| compound | symmetry | case | theory | remark | result |
|---|---|---|---|---|---|
| AgZn2Ga | P4/mmm | - | HSE06 hybrid DFT | doubtful: the k-mesh, or the interpolation on it, may be too coarse | N(E) within ~0.4 eV of EF 0.235 states/eV per atom |
| trigonal Ti2HfCN2 | P-3m1 | zirconium substituting for hafnium, doped with 25% zirconium | HSE06 hybrid DFT | - | N(E) within ~0.4 eV of EF 0.263 states/eV per atom |
| tetragonal YCoBN | P4/nmm | neutral vacant yttrium site, periodic cell with 32 atoms | HSE06 hybrid DFT | - | N(E) within ~0.4 eV of EF 0.268 states/eV per atom |
| orthorhombic Y4RhNi3 | Pmm2 | - | HSE06 hybrid DFT | - | N(E) within ~0.4 eV of EF 0.554 states/eV per atom |
| hexagonal Hf4ZnGeC2 | P-6m2 | - | r2SCAN+D3(BJ) | - | N(E) within ~0.4 eV of EF 0.375 states/eV per atom |
| orthorhombic Si8C7Ge | Pmm2 | - | HSE06 hybrid DFT | - | N(E) within ~0.4 eV of EF 0.054 states/eV per atom |
| super-Cmcm indium monoantimonide | - | zirconium substituting for indium (site 2 of 2), 1 out of 12 | DFT (PBEsol) | - | N(E) within ~0.4 eV of EF 0.423 states/eV per atom |
| MnCoNiSe3 | - | chlorine substituting for selenium (next to 2 Mn and 3 Ni) in a sheet, 1 out of 18 | DFT (PBEsol) | doubtful | N(E) within ~0.4 eV of EF 0.650 states/eV per atom; spin polarization around the Fermi energy 15.52 %; cell spin magnetic moment 5.74 μB; largest local spin magnetic moment μ_spin 2.605 μB |
| trigonal Mg3ScZn8 | P3m1 | neutral scandium-on-magnesium antisite (next to 1 Mg, 3 Sc and 12 Zn), periodic cell with 36 atoms | r2SCAN meta-GGA | - | N(E) within ~0.4 eV of EF 0.372 states/eV per atom |
| tetragonal Ti4Ga5Sn | P4/m | mercury substituting for gallium (next to 5 Ga, 1 Sn and 6 Ti), 1 out of 15 | r2SCAN meta-GGA | - | N(E) within ~0.4 eV of EF 0.507 states/eV per atom |
| Ca2Pt7CuP3 | I-4m2 | neutral P vacancy (5-fold site), 26-atom cell | HSE06 hybrid DFT | doubtful: the cell's symmetry or starting geometry may have kept it from a lower structure | N(E) within ~0.4 eV of EF 0.381 states/eV per atom |
| cubic Y3Fe4Ga4 | I-43m | - | DFT (PBEsol) | - | N(E) within ~0.4 eV of EF 0.980 states/eV per atom; spin polarization around the Fermi energy -23.67 %; GH 40.85 GPa; Hill-averaged Young's modulus 107.7 GPa; c11 153.6 GPa; c12 71.84 GPa |
| V5W4 | I4/mmm | - | rSCAN | - | N(E) within ~0.4 eV of EF 1.022 states/eV per atom |
| Ca3Pt2Ga4 | C2/m | - | r2SCAN meta-GGA | - | N(E) within ~0.4 eV of EF 0.464 states/eV per atom |
| ZrPd14Au | P4/mmm | neutral Pd vacancy (site 3 of 5), 32-atom cell | HISS | - | N(E) within ~0.4 eV of EF 0.739 states/eV per atom |
| tetragonal La2Sc2Ge2N | I4/mmm | neutral vacant scandium site, periodic cell with 35 atoms | HSE06 hybrid DFT | - | N(E) within ~0.4 eV of EF 0.360 states/eV per atom |
| monoclinic ordered Zr0.5Ti0.5Se2 | P2/m | ruthenium substituting for titanium, 1 out of 4 | DFT (PBEsol) | - | N(E) within ~0.4 eV of EF 0.395 states/eV per atom; cell spin magnetic moment 0.000 μB; largest local spin magnetic moment μ_spin 0.000 μB |
| tetragonal Sc2TiSnN | P4/mmm | - | r2SCAN+rVV10 | - | N(E) within ~0.4 eV of EF 0.778 states/eV per atom |
| tetragonal Y4In2O | I4/mmm | neutral vacant oxygen site, periodic cell with 35 atoms | r2SCAN meta-GGA | - | N(E) within ~0.4 eV of EF 0.470 states/eV per atom |
| MgLaSn6 | P4/mmm | - | r2SCAN+D3(BJ) | - | N(E) within ~0.4 eV of EF 0.417 states/eV per atom |
| monoclinic TaRh | P21/m | zirconium substituting for tantalum, 1 out of 16 | HSE06 hybrid DFT | - | N(E) within ~0.4 eV of EF 0.534 states/eV per atom |
| TiSi2 | C2/c | Ta substituting for Ti, 1 in 10 | r2SCAN+SOC | - | N(E) within ~0.4 eV of EF 0.284 states/eV per atom |
| orthorhombic SrInSn4 | Immm | neutral vacant indium site, periodic cell with 24 atoms | r2SCAN+SOC | - | N(E) within ~0.4 eV of EF 0.387 states/eV per atom |
| rhombohedral Sb3Te2 | R-3m | neutral antimony-on-tellurium antisite, periodic cell with 65 atoms | SOGGA | - | N(E) within ~0.4 eV of EF 0.526 states/eV per atom |